Simulation summary

The point defect Cᵢ in B4 zinc oxide (charge +1, 1 unpaired electron) was studied in DFT-PBEsol (remark: from a small supercell, whose images affect the defect strongly), where its distance from C to O (the nearest O) equals 1.22 Å and its distance from C to Zn (the 2 nearest Zn) equals 2.01 Å.